Computed values

With HSE06, we obtain for La4AuAg2In [R-3m] a calculated band gap Eg of 0.00 eV.